| crystal | space group | functional | result |
|---|---|---|---|
| AgAuBr2 | C2/m | r2SCAN, averaged at 300 K | direction-averaged hole mass 0.69 m_0 |
| HgMnS2 | R3m | r2SCAN+rVV10, averaged at 300 K | direction-averaged hole mass 0.84 m_0 |
| Si2PH | No. 62 | r2SCAN, averaged at 300 K | direction-averaged hole mass 1.26 m_0 |
| thallium(I) orthoborate | No. 176 | r2SCAN, averaged at 300 K | direction-averaged hole mass 1.32 m_0 |
| calcium indate | No. 12 | r2SCAN, averaged at 300 K | direction-averaged hole mass 1.91 m_0 |
| Li2PbS2 | P-3m1 | r2SCAN+rVV10, averaged at 300 K | direction-averaged hole mass 0.61 m_0 |
| cubic perovskite thallium manganese chloride | - | r2SCAN+U+rVV10, averaged at 300 K | direction-averaged hole mass 2.79 m_0 |
| CuTe2Br | No. 14 | r2SCAN+rVV10, averaged at 300 K | direction-averaged hole mass 1.51 m_0 |
| elpasolite cesium silver antimony chloride | - | r2SCAN, averaged at 300 K | direction-averaged hole mass 0.44 m_0 |
| chromium oxide Cr5O12 | No. 148 | r2SCAN+U, averaged at 300 K | direction-averaged hole mass 25.90 m_0 |
| Zn3WO6 | R3 | a calculation of effective masses (r2SCAN on HSE06's structure, without spin-orbit coupling) | direction-averaged hole mass 1.64 m_0; DOS effective mass of electrons mde 1.54 m_0; electron effective mass in the lightest direction 0.77 m_0; m*e along the heaviest axis 6.39 m_0; energy separation to the next conduction band at the CBM 0.95 eV; hole density-of-states effective mass 2.89 m_0 |
| sodium silver tungsten selenide NaAgWSe4 | No. 23 | r2SCAN, averaged at 300 K | direction-averaged hole mass 1.03 m_0 |
| thallium barium vanadium oxide TlBa2VO6 | No. 225 | r2SCAN, averaged at 300 K | direction-averaged hole mass 1.15 m_0 |
| radium bismuth niobium oxide Ra2BiNbO6 | No. 148 | r2SCAN, averaged at 300 K | direction-averaged hole mass 0.39 m_0 |
| ilmenite-type TlSbO3 | - | r2SCAN+rVV10, averaged at 300 K | direction-averaged hole mass 0.87 m_0 |
| TiGeTe6 | No. 12 | r2SCAN+D4, averaged at 300 K | direction-averaged hole mass 0.33 m_0 |